RPBE on r2SCAN geometries gives vacancy-mediated migration of Zn in OsAl in Pm3̄m, No. 221 (on Os's site, paired with a vacancy of Os) (remark: not checked against measurements; an upper bound; activation energies built on it missed their lab check) a migration barrier (in all three dimensions) of 2.89 eV and a top of the highest hop in which the guest moves (above the lowest guest-vacancy pair) of 1.90 eV.
optB86b-vdW on r2SCAN geometries gives vacancy-mediated migration of Pt in W (wolfram) in Pm3̄n, No. 223 (on W's site, paired with a vacancy of W) (remark: not checked against measurements) a migration barrier (in all three dimensions) of 3.39 eV, a top of the highest hop in which the guest moves (above the lowest guest-vacancy pair) of 2.81 eV and a solute-vacancy binding energy (positive if they attract) of 0.38 eV.
RPBE on r2SCAN geometries predicts that interstitial Ta (Taᵢ) diffusion in NbC (columbium carbide) in Fm3̄m, No. 225 (remark: not checked against measurements; the ideal crystal is unstable in this method) has a migration barrier (in all three dimensions) of 0.64 eV, a solution energy at the highest saddle (against bulk Ta) of 10.43 eV, an energy of the true interstitial above the lowest form, where it takes a host atom's site of 0.41 eV and a migration barrier as a true interstitial, never resting on a host atom's site of 0.31 eV.
PBEsol on r2SCAN geometries gives interstitial Ga (Gaᵢ) diffusion in WSi₂ (tungsten silicide) in I4/mmm, No. 139 (remark: not checked against measurements; a lower, disordered structure isn't counted) a migration barrier (within the (001) plane) of 0.46 eV and a migration barrier (in all three dimensions) of 2.96 eV.
DFT-r2SCAN predicts that Ga migration by the interstitial mechanism in NbB2 in P6/mmm (remark: not checked against measurements; the ideal crystal is unstable in this method) has a migration barrier (in all three dimensions) of 3.93 eV, a solution energy at the highest saddle (against bulk Ga) of 12.14 eV, an energy of the true interstitial above the lowest form, where it takes a host atom's site of 3.61 eV and a migration barrier as a true interstitial, never resting on a host atom's site of 0.32 eV.
PBEsol on r2SCAN geometries gives vacancy-mediated migration of Mn in NbSi₂ (niobium disilicide) in P6₂22, No. 180 (on Nb's site, paired with a vacancy of Nb) (remark: not checked against measurements; an upper bound; a lower path may be missing; activation energies built on it missed their lab check) a migration barrier (in all three dimensions) of 4.97 eV and a top of the highest hop in which the guest moves (above the lowest guest-vacancy pair) of 4.52 eV.
optB86b-vdW on r2SCAN geometries predicts that vacancy-mediated migration of K in Ru (elemental ruthenium) in P6₃/mmc, No. 194 (on Ru's site, paired with a vacancy of Ru) (remark: not checked against measurements) has a migration barrier (in all three dimensions) of 2.60 eV, a top of the highest hop in which the guest moves (above the lowest guest-vacancy pair) of 2.60 eV and a solute-vacancy binding energy (positive if they attract) of 1.51 eV.
optB86b-vdW on r2SCAN geometries gives vacancy-mediated migration of Na in RhSi (rhodium monosilicide) in Pnma, No. 62 (on Si's site, paired with a vacancy of Si, axes b < a < c) (remark: not checked against measurements; activation energies built on it missed their lab check) a migration barrier (along [010]) of 1.20 eV, a upper bound on the migration barrier (in all three dimensions) of 2.03 eV and a top of the highest hop in which the guest moves (above the lowest guest-vacancy pair) of 0.45 eV.
RPBE on r2SCAN geometries gives vacancy-mediated migration of vanadium in ScAl in Pm3̄m, No. 221 (on Al's site, paired with a vacancy of Al) (remark: not checked against measurements; the whole cell distorts, so it may depend on the cell's size; an upper bound; activation energies built on it missed their lab check) a migration barrier (in all three dimensions) of 2.54 eV and a top of the highest hop in which the guest moves (above the lowest guest-vacancy pair) of 1.81 eV.
RPBE on r2SCAN geometries gives interstitial Ir (Irᵢ) diffusion in ZrC (zirconium(IV) carbide) in Fm3̄m, No. 225 (remark: not checked against measurements) a migration barrier (in all three dimensions) of 1.62 eV, a solution energy at the highest saddle (against bulk Ir) of 8.34 eV, an energy of the true interstitial above the lowest form, where it takes a host atom's site of 0.80 eV and a migration barrier as a true interstitial, never resting on a host atom's site of 0.81 eV.
DFT-r2SCAN gives Ge migration by the vacancy mechanism in Ni2Al3 in P-3m1 (on Al's site, paired with a vacancy of Al) (remark: not checked against measurements; an upper bound; activation energies built on it missed their lab check) a migration barrier (within the (001) plane) of 0.95 eV, a upper bound on the migration barrier (in all three dimensions) of 1.27 eV and a top of the highest hop in which the guest moves (above the lowest guest-vacancy pair) of 0.85 eV.
DFT-r2SCAN predicts that vacancy-mediated migration of Bi in WC (tungsten monocarbide) in P6̄m2, No. 187 (on W's site, paired with a vacancy of W) (remark: not checked against measurements; activation energies built on it missed their lab check) has a migration barrier (within the (001) plane) of 4.62 eV, a upper bound on the migration barrier (in all three dimensions) of 4.82 eV and a top of the highest hop in which the guest moves (above the lowest guest-vacancy pair) of 1.35 eV.
DFT-HSE06 gives interstitial In (Inᵢ) diffusion in hafnon (hafnium(IV) silicate) (path: the lowest for long-range travel along one line, charge +1) (remark: not checked against measurements) a migration barrier of 0.20 eV.
RPBE predicts that diffusion of the pair of substitutional Mo and a vacancy on Ti sites along the (131) twin boundary in C54 TiSi2 (with a the shortest axis and c the longest) (remark: not checked against measurements; a path might leave an antisite behind; a lower path may exist) has a migration barrier (along [10-1]) of 4.35 eV.
optB86b-vdW on r2SCAN geometries gives Li migration by the interstitial mechanism in Mo3Si in Pm-3n (remark: not checked against measurements) a migration barrier (in all three dimensions) of 0.44 eV and a solution energy at the highest saddle (against bulk Li) of 5.46 eV.
RPBE on r2SCAN geometries predicts that Y migration by the vacancy mechanism in TaSi2 in P6222 (on Ta's site, paired with a vacancy of Ta) (remark: not checked against measurements; an upper bound; activation energies built on it missed their lab check) has a migration barrier (along [001]) of 5.49 eV, a upper bound on the migration barrier (in all three dimensions) of 5.50 eV and a top of the highest hop in which the guest moves (above the lowest guest-vacancy pair) of 4.77 eV.
DFT-PBEsol gives diffusion of the pair of substitutional S and a vacancy on Al sites along the Σ11 (113)[1-10] symmetric tilt grain boundary in L12 Al3Sc (remark: not checked against measurements; a lower path may exist) a migration barrier (along [1-10]) of 1.36 eV, a migration barrier (along [33-2]) of 1.71 eV, a migration barrier in the easiest direction minus the bulk's of 0.01 eV and a migration barrier in the easiest direction minus the bulk's, plus the segregation energy of -0.84 eV.